Computed values

r2SCAN run on interstitial B at the metastable form of the coincidence interface of Si-terminated NiSi2(111) with O-terminated α-quartz SiO2(0001), preferred site, area per solute 0.88 nm², surface cell ratio 7:4, relative rotation 19.1°, residual SiO2 strain 2.4% / 2.4% (remark: an idealized interface, with no sites tried inside the SiO2; the partner has distorted; the clean interface may be only metastable) finished: shortest B-O distance from the solute = 1.32 Å, Bader charge of the B solute = 0.95 e, Voronoi volume of the B solute = 13.3 Å³